r2SCAN ΔSCF on r2SCAN+rVV10 geometries gives a surface Zn atom (bonded to 3 O, and to S of the adsorbate; 1.4 Å below the adsorbate-free surface's top heavy atom) beside intact adsorbed H2S on hydroxylated wurtzite ZnO(0001), with 5.6 bridging OH per nm² (coverage 0.92 per nm²) (remark: its lab check passed, but had no case like this; the slab has an unscreened polarization field; the slab's own field lowers the top's lines by roughly 0.2 eV against the substrate's; its calibration, in a metal, may not carry over; at best metastable, as a reacted form is lower; a bond of the surface opens) a binding energy Eb of the zinc 2p3/2 level with respect to the vacuum level of the surface without adsorbates (calibrated to one measured line) of 1024.52 eV.
r2SCAN ΔSCF on r2SCAN+rVV10 geometries predicts that a surface Zn atom (bonded to 4 O; 2.5 Å below the adsorbate-free surface's top heavy atom) beside the adsorbed product of the step O-In(acac)2* + H2O → O-In(OH)(acac)* + Hacac (earlier: In(acac)3 binds at O-H and loses acac as Hacac) on amorphous InGaZnO₄ bearing 6.9 OH groups per square nanometer (adsorption density 0.86 nm⁻²) (remark: its lab check passed, but had no case like this; one small patch, and a learned potential made the glass; the surface is metastable, as it has a lower form; its calibration, in a metal, may not carry over; the product may have lower forms) has a binding energy Eb of the zinc 2p3/2 level with respect to the vacuum level of the surface without adsorbates (calibrated to one measured line) of 1025.87 eV.